SnPtS₂Te₂ (space group Cm) by PET-MAD-S 1.6 (machine-learned potential) → enthalpy of formation -0.35 eV per atom
NaBaZrBiO6 (space group P4/nmm), -1% uniaxial strain along [110] by DFT-r2SCAN → length of lattice vector a 5.863 Å, c-axis length 8.382 Å, crystallographic density Dx 6.415 g/cc, avg. NN distance rNN 2.234 Å, shortest center-to-vertex distance in the O coordination polyhedron 2.012 Å, longest O–neighbour distance in the first coordination sphere 2.179 Å
AuBO2 (space group R-3m) by PBE+U → mean Fermi speed 2.738 10⁵ m/s
ordered Sn₀.₃Ge₀.₇ (space group R3m) by PET-OMat-S (machine-learned potential) (remark: without LO-TO splitting) → ω_max(Γ) 254 cm⁻¹
Sn6SiO8 (space group P63mc) by DFT-PBE (remark: doubtful: it includes the strain energy of another functional's geometry) → enthalpy of formation -1.54 eV per atom
HgSnMgO₃ (mercury tin magnesium oxide) (space group Pmm2), at a pressure of 12 GPa by DFT-PBEsol → atomic volume 12.3 A^3/atom
SiNbAlC (space group P-3m1) by DFT-PBEsol → electronic density of states near the Fermi level (within about 0.2 eV) 0.423 states/eV per atom
ordered K₀.₅Na₀.₅ZnF₃ (space group Fm-3m), at a pressure of 9 GPa by PBE+D3(BJ) → calculated direct band gap 3.654 eV
Cu₂NiMn₃O₈ (copper nickel manganese oxide) (space group R-3m) by PBE+U → enthalpy of formation -1.56 eV per atom
bismuth (space group P4/nmm) by revPBE → electronic density of states near the Fermi level (within about 0.2 eV) 0.604 states/eV per atom, mean Fermi speed 12.91 10⁵ m/s
Mg-Ag-In compound MgAg₂In (space group Fm-3m), uniaxially strained by -4.5% along [111], zero transverse strain by DFT-PBE → longitudinal stress in uniaxial tension (+) or compression (−) -7.842 GPa
InGa₂As₃ (indium gallium arsenide) (space group C222₁) by DFT-HSE06 → calculated band gap 0.97 eV
NaLi₂H₃ (sodium lithium hydride) (space group P-3m1), ε_[11-20] = +2%, uniaxial by GW (G0W0@PBE) → calculated direct band gap 5.846 eV
ordered CuIn₀.₅Al₀.₅O₂ (space group P-3m1), ε_[1-100] = +2.4%, uniaxial by DFT-r2SCAN → elastic strain energy 3.214 meV/atom, longitudinal stress in uniaxial tension (+) or compression (−) 3.574 GPa
HfSnSe₄ (hafnium tin selenide) (space group Imma) by DFT-r2SCAN (remark: without LO-TO splitting) → ω_max(Γ) 226 cm⁻¹
Ge₂SbGaTe₅ (space group P3m1) by DFT (LDA) → enthalpy of formation -0.12 eV per atom
ZrCo₃B₂ (zirconium cobalt boride) (space group P6/mmm), ε_[11-20] = +1%, uniaxial by DFT-r2SCAN → electronic density of states near the Fermi level (within about 0.2 eV) 0.501 states/eV per atom, elastic strain energy 0.959 meV/atom, longitudinal stress in uniaxial tension (+) or compression (−) 3.056 GPa
AsAl₂BN₄ (space group Cm), at a pressure of 6 GPa by SCAN → electron effective mass 1.11 m₀
W4Se7Te (space group P3m1), -1.5% biaxial strain in the (0001) plane by PBE0@PBE → calculated direct band gap 2.401 eV
boron nitride (space group P-6m2), (0001) in-plane biaxial strain of +4.5%, no out-of-plane cell relaxation by DFT-r2SCAN (remark: doubtful) → hole conductivity effective mass (directional harmonic mean) 1.018 m₀
cubic GeTiO₃ by r²SCAN+rVV10 → atomic volume 11.4 A^3/atom
SiH (space group P-3m1) by GW (G0W0@PBE) → calculated direct band gap 3.193 eV
HfTi3O8 (space group C222), +2.25% uniaxial strain along [100], other dimensions held by DFT-PBEsol → elastic strain energy 5.172 meV/atom, longitudinal stress in uniaxial tension (+) or compression (−) 6.518 GPa
HfNbCN (space group R3m) by PET-OMat-S (machine-learned potential) → enthalpy of formation -1.13 eV per atom
AsSbSeTe₂ (space group R3m) by PET-MAD-S 1.6+D3(BJ) (machine-learned potential) (remark: without LO-TO splitting) → ω_max(Γ) 205 cm⁻¹
MgCdZn4O6 (space group Cm), +5.4% shear strain between [001] and [010] by vdW-DF2 → calculated band gap 1.06 eV
Au₃Ag₂In₂Si₃ (gold silver indium silicide) (space group Pm) by DFT-PBEsol → electronic density of states near the Fermi level (within about 0.2 eV) 0.317 states/eV per atom
MgBr2 (space group R-3m), on the lattice of MgCl2 by PET-MAD-S 1.6+D3(BJ) (machine-learned potential) → K0 61 GPa
NbSn₂S₃Se₃ (space group P3m1) by rev-vdW-DF2 → electronic density of states near the Fermi level (within about 0.2 eV) 0.310 states/eV per atom
TiCr3Al2C2 (space group P3m1) by PET-OMat-S (machine-learned potential) → atomic volume 11.8 A^3/atom
manganese disulfide (space group Pnma), under biaxial strain of -0.8% in the (001) plane by DFT-PBEsol → length of lattice vector a 11.36 Å, cell parameter along the b axis 3.236 Å, c-axis length 5.060 Å, crystallographic density Dx 4.254 g/cc, avg. NN distance rNN 2.238 Å, shortest center-to-vertex distance in the S coordination polyhedron 2.210 Å [measured: unstrained MnS2 (hauerite, Pa-3): density = 3.46 g/cm³ (from specific gravity)]
CoMoGe₂ (cobalt molybdenum germanide) (space group P2₁) by PET-OMAD-S (machine-learned potential) → atomic volume 13.7 A^3/atom